Simulation summary

| Crystal | Case | Theory | Remark | Result |
|---|---|---|---|---|
| amorphous multicomponent oxide with In, Ga and Zn cations in a mole ratio of 5:1:3 | Ga atom (bonded to 5 O; 3.51 Å from the defect) at an O vacancy with one H 3.8 Å away (charge -1; as H on metal; the missing O was bonded to 1 Ga and 2 Zn; the metals nearest to the vacant site are In at 1.6 Å, In at 1.8 Å, Zn at 1.9 Å, Zn at 3.5 Å and In at 3.6 Å) | HSE06 on r2SCAN geometries | such values missed their lab check; a learned potential made the glass; it may ionize in a larger cell; metals trap two of the electrons, and in HSE06 such forms are almost never as stable as charge +1 | quadrupole coupling C_Q of ⁷¹Ga -25.1 MHz |
| a-Ga-Zn-O (cation ratio Ga:Zn = 2:1) | Ga atom (bonded to 4 O; 2.62 Å from the defect) at interstitial H (charge -1; as a hydroxyl; nearest metals Ga at 2.5 Å, Ga at 2.5 Å, Ga at 2.6 Å, Ga at 3.0 Å and Ga at 3.1 Å) | HSE06 on r2SCAN geometries | such values missed their lab check; a learned potential made the glass; metals trap two of the electrons; includes a lasting rearrangement of the glass | quadrupole coupling C_Q of ⁷¹Ga 13.9 MHz |
| amorphous In-Ga-Zn oxide (In:Ga:Zn = 1:1:4) | Ga atom (neighbours O at 1.89, 1.90, 1.94, 1.98 and 2.08 Å; nearest metal Zn at 3.20 Å; 2.57 Å from the defect) at interstitial H (charge +1; as a hydroxyl; nearest metals Zn at 2.3 Å, Ga at 2.4 Å, Zn at 2.5 Å, Ga at 2.6 Å and Zn at 3.1 Å) | DFT-r2SCAN | such values missed their lab check; a learned potential made the glass; includes a lasting rearrangement of the glass; the sign means little, as η is near 1 | quadrupole coupling C_Q of ⁷¹Ga -7.6 MHz; field-gradient asymmetry η 0.93 |
| amorphous multicomponent oxide with In, Ga and Zn cations in a mole ratio of 2:3:1 | Ga atom (neighbours O at 1.82, 1.91 and 1.92 Å; H at 1.61 Å; nearest metal Ga at 2.87 Å; 1.62 Å from the defect) at an O vacancy holding one H (charge +1; as H on metal; the missing O was bonded to 2 Ga and 1 Zn; nearest metals Ga at 1.7 Å, Ga at 1.7 Å, Zn at 2.6 Å, Ga at 3.5 Å and Zn at 3.5 Å) | LAK on r2SCAN geometries | such values missed their lab check; a learned potential made the glass; includes a lasting rearrangement of the glass | quadrupole coupling C_Q of ⁷¹Ga -16.6 MHz; field-gradient asymmetry η 0.82 |
| amorphous In-Ga-Zn oxide (In:Ga:Zn = 2:1:2) | Ga atom (bonded to 4 O at 1.82 to 1.88 Å) (the lower in coupling of 2 such), defect-free, quenched sample 5 | LAK on r2SCAN geometries | such values missed their lab check; a learned potential made the glass | quadrupole coupling C_Q of ⁷¹Ga 15.8 MHz |
| a-Ga-Zn-O (cation ratio Ga:Zn = 5:1) | Ga atom (bonded to 4 O; 3.61 Å from the defect) at interstitial H (charge -1; as a hydroxyl; nearest metals Zn at 2.5 Å, Ga at 2.5 Å, Ga at 2.5 Å, Ga at 2.6 Å and Ga at 2.8 Å) | LAK on r2SCAN geometries | such values missed their lab check; a learned potential made the glass; metals trap two of the electrons; includes a lasting rearrangement of the glass | quadrupole coupling C_Q of ⁷¹Ga -9.7 MHz |
| amorphous multicomponent oxide with In, Ga and Zn cations in a mole ratio of 1:3:6 | Ga atom (bonded to 4 O; 3.72 Å from the defect) at interstitial H (charge -1; as a hydroxyl; nearest metals Zn at 2.3 Å, Zn at 2.4 Å, Ga at 2.6 Å, Zn at 2.6 Å and In at 3.0 Å) | DFT-r2SCAN | such values missed their lab check; a learned potential made the glass; metals trap two of the electrons, and in HSE06 such forms are almost never as stable as charge +1; includes a lasting rearrangement of the glass; the sign means little, as η is near 1 | quadrupole coupling C_Q of ⁷¹Ga -7.6 MHz; field-gradient asymmetry η 0.92 |
| amorphous In-Ga-Zn oxide (In:Ga:Zn = 3:2:1) | Ga atom (bonded to 4 O; 2.47 Å from the defect) at interstitial H (charge +1; as a hydroxyl; nearest metals Ga at 2.5 Å, In at 2.7 Å, Zn at 2.8 Å, Ga at 3.1 Å and In at 3.1 Å) | DFT-r2SCAN | such values missed their lab check; a learned potential made the glass; includes a lasting rearrangement of the glass | quadrupole coupling C_Q of ⁷¹Ga -11.8 MHz; field-gradient asymmetry η 0.81 |
| amorphous In-Ga-Zn oxide (In:Ga:Zn = 1:3:2) | Ga atom (neighbours O at 1.83, 1.86 and 1.96 Å; H at 1.56 Å; nearest metal Ga at 2.90 Å; 1.56 Å from the defect) at an O vacancy holding two H (charge +2; as one H on metal and a hydroxyl; the missing O was bonded to 2 Ga and 2 Zn; nearest metals Zn at 1.5 Å, Ga at 1.9 Å, Zn at 2.2 Å, Ga at 2.3 Å and Ga at 3.3 Å) | DFT-r2SCAN | such values missed their lab check; a learned potential made the glass | quadrupole coupling C_Q of ⁷¹Ga 26.7 MHz; field-gradient asymmetry η 0.40 |
| Ga2O3 (amorphous) | Ga atom (bonded to 6 O; 3.94 Å from the defect) at interstitial H (charge -1; as H on metal; nearest metals Ga at 1.7 Å, Ga at 1.8 Å, Ga at 2.6 Å, Ga at 2.9 Å and Ga at 3.2 Å) | LAK on r2SCAN geometries | such values missed their lab check; a learned potential made the glass; usually not the lowest form at this charge | quadrupole coupling C_Q of ⁷¹Ga -21.2 MHz |
| amorphous multicomponent oxide with In, Ga and Zn cations in a mole ratio of 1:4:1 | Ga atom (bonded to 4 O; 3.90 Å from the defect) at an O vacancy holding two H (charge +2; as one H on metal and a hydroxyl; the missing O was bonded to 3 Ga and 1 Zn; nearest metals Ga at 1.8 Å, Ga at 2.0 Å, Ga at 2.4 Å, Zn at 2.7 Å and Ga at 3.5 Å) | HSE06 on r2SCAN geometries | such values missed their lab check; a learned potential made the glass | quadrupole coupling C_Q of ⁷¹Ga 7.9 MHz |
| amorphous multicomponent oxide with In, Ga and Zn cations in a mole ratio of 2:1:3 | Ga atom (bonded to 4 O; 2.58 Å from the defect) at interstitial H (charge +1; as a hydroxyl; nearest metals In at 2.6 Å, Ga at 2.6 Å, In at 2.7 Å, In at 3.1 Å and In at 3.2 Å) | LAK on r2SCAN geometries | such values missed their lab check; a learned potential made the glass; includes a lasting rearrangement of the glass | quadrupole coupling C_Q of ⁷¹Ga 8.2 MHz |
| a-InGaZnO4 (cooling rate 3 K/ps) | Ga atom (bonded to 4 O at 1.81 to 1.93 Å), quenched, defect-free, sample ID 6 | r2SCAN with semicore states | such values missed their lab check; a learned potential made the glass | quadrupole coupling C_Q of ⁷¹Ga -24.2 MHz |
| amorphous In-Ga oxide (In:Ga = 2:1) | Ga atom (bonded to 4 O; 3.54 Å from the defect) at an O vacancy holding two H (charge 0; as two H on metals; the missing O was bonded to 2 In and 1 Ga; nearest metals Ga at 1.9 Å, In at 2.0 Å, In at 2.1 Å, In at 3.4 Å and In at 3.8 Å) | DFT-r2SCAN | such values missed their lab check; a learned potential made the glass; the structure isn't a minimum in HSE06; includes a lasting rearrangement of the glass; the sign means little, as η is near 1 | quadrupole coupling C_Q of ⁷¹Ga -18.5 MHz; field-gradient asymmetry η 0.91 |
| a-In-Ga-O (cation ratio In:Ga = 1:2) | Ga atom (bonded to 4 O at 1.83 to 1.88 Å), quenched, defect-free, sample ID 4 | LAK on r2SCAN geometries | such values missed their lab check; a learned potential made the glass; the sign means little, as η is near 1 | quadrupole coupling C_Q of ⁷¹Ga 11.8 MHz |
| a-In-Ga-O (cation ratio In:Ga = 1:5) | Ga atom (bonded to 5 O at 1.86 to 2.03 Å), quenched, defect-free, sample ID 8 | LAK on r2SCAN geometries | such values missed their lab check; a learned potential made the glass; the sign means little, as η is near 1 | quadrupole coupling C_Q of ⁷¹Ga 11.6 MHz |